First-principles data

Crystal  Symmetry  Case  Method  Remark  Result
unsupported 5-cation-layer (111) slab cleaved from ferroelectric o-HfO2 (Pca21)  -  c as the polar axis, biaxial strain of -1.5%, no adsorbates  one-shot HSE06 on r2SCAN+rVV10 orbitals and geometries  not checked against measurements; includes the effect of the field from its faces' net charge  excess energy per surface area (mean of both faces, relative to the equally strained crystal) 1.291 J/m²; energy relative to the bulk monoclinic (P21/c) phase without strain 446.4 meV per cation
adsorbed C2H4 on bare Rh(111)  -  molecular adsorbate, areal density 1.01 nm⁻²  r2SCAN+rVV10  -  shortest bond from adsorbate C to surface Rh 2.14 Å; largest change in C-C bond length on adsorption 0.087 Å; largest change in C-H bond length on adsorption 0.004 Å
TiN  #225  suspended (100)-oriented film, 0.64 nm in thickness,, 3 atomic layers thick, top surface covered by an ordered chlorine overlayer at 5.6 atoms nm⁻², T = 300 K, current ∥ [001]  RPBE on rescaled r2SCAN geometries  not checked against measurements  ballistic conductance per width 6.76 G₀/nm; ballistic conductance per cross-sectional area 0.817 ×10¹⁵ S/m²; ratio to the bulk's ballistic conductance per area 0.744; ratio to the bulk's conductivity (at the same constant relaxation time) 0.617; ratio to the clean film's ballistic conductance (along the same crystal direction) 0.775
free-standing (100) slab of tetragonal (P42/nmc) ZrO2 with 8 cation layers  -  indices based on a 3.6 × 3.6 × 5.2 Å unit cell, 2×1 in-plane supercell, no adsorbates  LDA on r2SCAN+rVV10 geometries  not checked against measurements; the film left that phase as it relaxed, and what it became depends on the search  excess energy per surface area (mean of both faces, relative to the crystal) 1.462 J/m²; energy relative to the bulk monoclinic (P21/c) phase 481.6 meV per cation; magnitude of the difference between its faces' vacuum levels 0.00 eV
electron-attachment-induced cleavage of vapor-phase CH3CHF2 into neutral CH3CF2 and the atomic hydrogen anion  -  parent molecule: 1,1-difluoroethane  r2SCAN-D4//ωB97X-D3(BJ)  not checked against measurements  thermochemical threshold energy at 0 K 3.34 eV
the reaction BHN(C(CH3)(NCH3))(CH3)* → BN(C(CH3)(NCH3))(CH3)* + H* on Co(0001)  -  -  optB88-vdW//rev-vdW-DF2  not checked against measurements  reaction energy (each species adsorbed separately) -0.35 eV
a 4-atom Sb cluster on α-cristobalite SiO2(101) with 4.9 single silanols per nm²  -  lowest form found, unreacted with the surface  r2SCAN+rVV10  this method missed its lab check  binding energy per atom against isolated adatoms (positive if bound) 2.20 eV; energy to detach one atom as an isolated adatom 3.66 eV; binding energy per atom against free atoms (positive if bound) 2.39 eV; energy to split into adsorbed clusters of 2 and 2 atoms 3.13 eV
Si(111), with one F on each top Si atom  -  etch step ClF3(g) → ClF (near the surface, with no covalent bond to it) + 2 F (together on the site's own Si), with the surface's Si-Si (the named bond) parted (the first reaction of ClF3 near the Si-Si back bond of (*Si)3SiF), 1.15 nm² cell  HSE06-D3(BJ)//r2SCAN+rVV10  r2SCAN+rVV10 missed its lab check on barriers; a structure isn't fully relaxed; another bond may react more easily; its electronic state is in doubt  reverse barrier 4.03 eV